DFT results

Formula, Symmetry, Case, Method, Remark, Result
Si, Fd-3m, "V on Si's site at the 90° Shockley partial, Burgers vector 1/6⟨112⟩, line along ⟨110⟩, glide plane (111), core structure: glide set, with the single-period reconstruction, one defect per 15.4 Å of line", r²SCAN, not checked against measurements, "(0/-1) transition level above the bulk valence band maximum for the defect at the dislocation core 0.44 eV; 0/-1 charge-state transition energy in the bulk crystal, away from the dislocation, referenced to the bulk valence band edge 0.10 eV"
C1 Si1, P6_3mc, "F on C's site at the threading edge (a-type) dislocation, 4H form, slip vector 1/3⟨11-20⟩ on (1-100), line sense along [0001], best core structure found by energy, defect repeat distance along the line 10.1 Å", r²SCAN, not checked against measurements, "(+1/0) transition level above the bulk valence band maximum for the defect at the dislocation core 0.88 eV; +3/+1 charge-state transition energy in the bulk crystal, away from the dislocation, referenced to the bulk valence band edge 0.73 eV; +1/0 charge-state transition energy in the bulk crystal, away from the dislocation, referenced to the bulk valence band edge 2.44 eV; 0/-1 charge-state transition energy in the bulk crystal, away from the dislocation, referenced to the bulk valence band edge 2.54 eV"
As1 Ga1, F-43m, "Be on Ga's site at the As core of the Frank partial of vacancy type, (111) stacking fault bounded by a 1/3⟨111⟩ partial running along ⟨110⟩, minimum-energy core found, linear defect density 1 per 16.0 Å", HSE06 on r2SCAN geometries, "not checked against measurements; includes the potential of a charged line, which depends on the cell", (+1/-1) transition level above the bulk valence band maximum for the defect at the dislocation core 0.61 eV